dication [Pt(NH2OH)(H2O)3]²⁺ in water, square planar, singlet, ligand bound by 1 amine N, protonated at O on N; ligand, in any protonation state: hydroxylamine; B3LYP-D4/C-PCM with no outer waters; r(Pt–N_amine): 2.014 Å; shortest Pt–O(aqua) bond length: 2.045 Å; longest Pt–O(H2O) bond: 2.084 Å